According to r2SCAN, Zr₂La₂O₇ pyrochlore has a maximum directional lattice thermal conductivity at 300 K from the Boltzmann transport equation with r2SCAN of 2.34 W/m·K.
According to r2SCAN, kesterite-type ZnCu₂SiTe₄ (temperature: 300, grain: 50) has a maximum directional lattice thermal conductivity at 300 K from the Boltzmann transport equation with r2SCAN of 7.84 W/m·K, a mean κ_lat at 300 K with no phonon–isotope scattering (r2SCAN phonon BTE) of 7.98 W/m·K, a four-phonon scattering fraction for heat-carrying modes at 300 K from the Boltzmann transport equation with r2SCAN of 13.7 %, a phonon mean-free-path at a normalised accumulated thermal conductivity of 0.5 at 300 K (Peierls–Boltzmann equation, r²SCAN) of 127.7 nm, a κ_ph,a (300 K, r2SCAN BTE) of 7.84 W/m·K and a κ_L along b at 300 K (r2SCAN, phonon BTE) of 7.84 W/m·K.
According to r2SCAN+rVV10, tetragonal Na₂CsAsO₄ (I4̄2m) has a maximum directional lattice thermal conductivity at 300 K from the Boltzmann transport equation with r2SCAN of 1.83 W/m·K.
According to r2SCAN+rVV10, MgCd2Se3 (Imm2) has a maximum directional lattice thermal conductivity at 300 K from the Boltzmann transport equation with r2SCAN of 5.64 W/m·K.
According to r2SCAN, MgCdSe2 (Pna21) (temperature: 300) has a maximum directional lattice thermal conductivity at 300 K from the Boltzmann transport equation with r2SCAN of 5.27 W/m·K, a mean κ_lat at 300 K with no phonon–isotope scattering (r2SCAN phonon BTE) of 4.91 W/m·K, a four-phonon scattering fraction for heat-carrying modes at 300 K from the Boltzmann transport equation with r2SCAN of 17.2 %, a phonon mean-free-path at a normalised accumulated thermal conductivity of 0.5 at 300 K (Peierls–Boltzmann equation, r²SCAN) of 124.1 nm, a κ_ph,a (300 K, r2SCAN BTE) of 4.49 W/m·K and a κ_L along b at 300 K (r2SCAN, phonon BTE) of 4.62 W/m·K.
According to r2SCAN, tetragonal BeZnO₂ (I4̄2d) has a maximum directional lattice thermal conductivity at 300 K from the Boltzmann transport equation with r2SCAN of 28.20 W/m·K.
According to r2SCAN, rhombohedral AlSiP (R3m) has a maximum directional lattice thermal conductivity at 300 K from the Boltzmann transport equation with r2SCAN of 89.95 W/m·K, a mean κ_lat at 300 K with no phonon–isotope scattering (r2SCAN phonon BTE) of 84.19 W/m·K, a four-phonon scattering fraction for heat-carrying modes at 300 K from the Boltzmann transport equation with r2SCAN of 7.4 %, a phonon mean-free-path at a normalised accumulated thermal conductivity of 0.5 at 300 K (Peierls–Boltzmann equation, r²SCAN) of 224.1 nm, a κ_ph,a (300 K, r2SCAN BTE) of 89.95 W/m·K and a κ_L along b at 300 K (r2SCAN, phonon BTE) of 89.95 W/m·K.
At the r2SCAN level, cubic Pt₂Nd₂O₇ (Fd3̄m) shows a maximum directional lattice thermal conductivity at 300 K from the Boltzmann transport equation with r2SCAN of 14.77 W/m·K.
At the r2SCAN+rVV10 level, triclinic Cu₃Y₇Te₁₂ (P1) shows a maximum directional lattice thermal conductivity at 300 K from the Boltzmann transport equation with r2SCAN of 1.91 W/m·K.
At the r2SCAN+rVV10 level, monoclinic SO₃ (P2₁/c) shows a maximum directional lattice thermal conductivity at 300 K from the Boltzmann transport equation with r2SCAN of 5.22 W/m·K.
According to r2SCAN, chalcopyrite GaCuS₂ has a maximum directional lattice thermal conductivity at 300 K from the Boltzmann transport equation with r2SCAN of 12.01 W/m·K.
According to r2SCAN+rVV10, monoclinic CdCu₂GeTeSe₃ (Cm) has a maximum directional lattice thermal conductivity at 300 K from the Boltzmann transport equation with r2SCAN of 4.03 W/m·K.